compound; space group; case; functional; remark; result
NbRhAl2; P4/mmm; (110) surface, 4.1 Å film; LDA; doubtful; workfunction 4.51 eV
Co2Pt2NiAl; P4mm; -; PBEsol; -; magnetic moment 0.51 Bohr magnetons per atom
CaAgZnSi2; #119; -; r2SCAN-L; -; DOS within ~0.4 eV of EF 0.197 states/eV per atom
WMoO6; #6; two-dimensional crystal, number of layers: 2; HSEsol; -; calculated minimum direct band gap 2.955 eV